Computed values

r2SCAN+rVV10 run on (2×1) reconstruction of clean Si(001), band of the wag of AsH2 bonded to Si (one mode per cell) at the reacting site after the step AsH3(g) → AsH2* + H* (at the two atoms of one dimer (bare Si and bare Sn)), 2.4 nm² surface cell (remark: the product may have lower forms) finished: harmonic wavenumber = 596 cm-1, harmonic frequency with H replaced by D = 443 cm-1
r2SCAN+rVV10 run on (La, V) co-doped monoclinic Hf0.5Zr0.5O2 (P21/c) with 9.38% La and 9.38% V on the cation sites, zero external stress, random alloy modelled by one Hf13Zr13La3V3O64 SQS finished: average transverse effective charge Z*T of La = 4.31 e, average transverse effective charge Z*T of Hf = 5.27 e, average transverse effective charge Z*T of Zr = 5.36 e, average transverse effective charge Z*T of V = 5.49 e, average transverse effective charge Z*T of O = -2.62 e